DFT results

BPSG with an atomic ratio B:P:Si = 3:2:14 (modeled as Si28B6P4O75), reaction B-O + HCl → B-Cl + H-O of one molecule with one B-O bond, at one 1.38 Å bond picked as typical, with the attacked B bonded to 3 O, and the leaving O to 1 B and 1 P at an angle of 142° to the bond, with the molecule beside it, before it reacts | r2SCAN+rVV10 (remark: the glass is a bond-switching model) | interatomic distance from the attacked B center to the leaving-group O: 1.38 angstrom | distance from the molecule-derived Cl to the attacked B site: 4.37 angstrom | distance d(Cl–H) between the molecule's Cl and the H being transferred: 1.29 angstrom | separation between the departing oxygen and the hydrogen being transferred: 4.53 angstrom